Computed values

| Compound | Space group | Functional | Remark | Energy of mixing from Sc2O and Y2O in the I41/amd structure [meV/atom] |
|---|---|---|---|---|
| Y₅Sc₃O₄ | C2, no. 5 | LDA | doubtful: it includes the strain energy of another functional's geometry | 47.60 |